DFT results

Compound  Case  Theory  Remark  Result
N on O's site in amorphous In-Ga-Zn oxide (In:Ga:Zn = 1:1:4)  charge 0, with N bonded to Zn at 1.94 Å, Zn at 1.97 Å, Zn at 1.99 Å, Zn at 2.02 Å  r2SCAN  a learned potential made the glass  Bader charge of that N -1.24 e
clean RuAl(110)  C atom (bonded to 3 H and N; one of 2 alike) of intact adsorbed SiH3(NMe2), coverage 1.00 per nm²  PBEsol ΔSCF on r²SCAN+rVV10 geometries  its lab check passed, but had no case like this; at best metastable, as a reacted form is lower  binding energy of the C 1s photoemission line (zero at the Fermi level, calibrated using one measured line) 285.71 eV